Crystal  Symmetry  Method  Formation energy from the elements [eV per atom]
Sc2B3C  Pmm2, orthorhombic  DFT-r2SCAN  -0.81
BaPtIn  P213  DFT-r2SCAN  -0.83
K3Ag3HgBr8  R-3m  r2SCAN+rVV10  -1.04
C7H3Li2NO4  C2/c  r2SCAN+rVV10  -0.77
Ta2Ni2Ga  Cmmm, orthorhombic  DFT-r2SCAN  -0.28
Ir4Zn3Ga  I4/mmm, tetragonal  DFT-r2SCAN  -0.30
BaCdSiSe4  Ama2, orthorhombic  r2SCAN+rVV10  -1.19
C13H14Cl2N2Zn  P21/m, monoclinic  r2SCAN+rVV10  -0.20
HfMnAl  Imma  DFT-r2SCAN  -0.39
Sc2IrSi3  Cm, monoclinic  DFT-r2SCAN  -0.85
Sc3CuZn2  P4/mmm, tetragonal  DFT-r2SCAN  -0.36
Sr2PdPt4As3  P-4m2, tetragonal  DFT-r2SCAN  -0.76
Co2Rh3  C2/m  DFT-r2SCAN  0.04
Rb3HTe2O8  C2/m, monoclinic  DFT-r2SCAN  -1.35
C2H2BF3IN  P21/c, monoclinic  r2SCAN+rVV10  -1.16
NaCeSeS  R3m  r2SCAN+rVV10  -2.01
Mn3TiSb2(PO4)6  P1, triclinic  r2SCAN+U  -2.34
AgPuS2  P21/m, monoclinic  DFT-r2SCAN  -1.37
AgAuZn4  F-43m, cubic  DFT-r2SCAN  -0.09
RbNa2LiH4  Cmcm, orthorhombic  DFT-r2SCAN  -0.31
Mg6ZnIn  P4/mmm, tetragonal  DFT-r2SCAN  -0.05
La2MgAg3In4  P-4m2  DFT-r2SCAN  -0.41
Hf2FeIr  Fm-3m  DFT-r2SCAN  -0.65
SrCa7Mn6Al2O20  P1, triclinic  r2SCAN+U  -2.76